DFT results

Within r2SCAN meta-GGA, LaNbSi [P4/nmm] is found to have a volume of 23.4 Å³ per atom.
Within HSE06 hybrid DFT, MgCl2 [P-62m] is found to have a calculated band gap of 4.80 eV. Experimentally, MgCl2 (R-3m) has a band gap of 9.2 eV.
Cs2PbO3 [Cmcm] was studied in r2SCAN+rVV10, where its volume equals 22.1 Å³ per atom.
Within DFT (PBE), Sc3Ni2Si2 [C2/m] is found to have an energy of formation of -0.72 eV per atom.
Within r2SCAN meta-GGA, Sc2ZrAs2Se2 [P21/m] is found to have a net moment of 0.00 μB per atom.
Within r2SCAN+U, SrFe2O4 [P2_1/c] is found to have a density of 4.33 g/cm³ and an energy above competing phases of 2 meV/atom.
Heusler Rh2CuSn [Fm-3m] was studied in the RPA on formation and cohesion (on PBEsol's orbitals), where its cohesive energy by the RPA equals 4.69 eV per atom.
Within r2SCAN+rVV10, Tl2BiInO4 [P2/c] is found to have an energy of formation of -1.18 eV per atom.
Within PET-OMat, harmonic, on a structure that the potential relaxed and DFT didn't, Ce4U3O12 [P-3m1] is found to have a lowest optical phonon at Γ (negative if imaginary) by a learned potential of 33 cm⁻¹, a highest phonon at Γ without the LO shift by a learned potential of 432 cm⁻¹, a lowest phonon among the waves that double the cell (negative if imaginary) by a learned potential of 19 cm⁻¹, a most imaginary phonon (negative, or 0 if there is none) by a learned potential of 0 cm⁻¹, a top of the phonon spectrum by a learned potential of 461 cm⁻¹ and a mean phonon frequency by a learned potential of 249 cm⁻¹.
Within r2SCAN meta-GGA, TiRhSn [F-43m] is found to have a density of 7.72 g/cm³, an energy above competing phases of 61 meV/atom, a cohesive energy of 5.09 eV/atom and a states at Fermi level of 0.88 per eV per atom.
manganese(III) oxide hydroxide [C2/m] was studied in r2SCAN meta-GGA, where its energy above competing phases equals 40 meV/atom.
Within r2SCAN+D3 with independent particles and HSE06's gap, NaSb4F13 [P1] (gap: HSE06, wavelength: 589, thickness: 500) is found to have an electronic permittivity by independent particles of 2.71.
K2NaOF [P4/nmm] was studied in HSE06 hybrid DFT, where its calculated least direct gap equals 3.44 eV.
KLiOs2O6 [C2/m] was studied in r2SCAN meta-GGA, where its net moment equals 0.00 μB per atom.
AgTeS [Cc] was studied in r2SCAN meta-GGA, where its net moment equals 0.00 μB per atom.
Within r2SCAN meta-GGA, Cr2Ir3B4 [Cmmm] is found to have a volume of 10.3 Å³ per atom.
Within r2SCAN meta-GGA, MgHgSn2F6 [C2/c] is found to have a net moment of 0.00 μB per atom.
vanadium phosphorus trisulfide [C2/m] was studied in r2SCAN meta-GGA, where its net moment equals 0.00 μB per atom.
Within DFT (PBE), ReON [R3m] is found to have a net moment of 0.00 μB per atom.
Within r2SCAN meta-GGA, Ru2B3 [P6_3/mmc] is found to have a net moment of 0.00 μB per atom.
Within DFT (PBEsol), LiVNi2Sb2 [R3m] is found to have a density of 7.19 g/cm³.
Within DFT (PBE), MnCoH [P4/mmm] is found to have a volume of 8.2 Å³ per atom.
K3PrO3 [C2/m] was studied in r2SCAN meta-GGA (remark: 4f moments left out), where its net moment equals 0.00 μB per atom.
Within r2SCAN+U fit to orders, Monte Carlo, RbCoO2 [Pna2_1] (transition: Néel) is found to have a Néel temperature by the fit to orders of 647 K.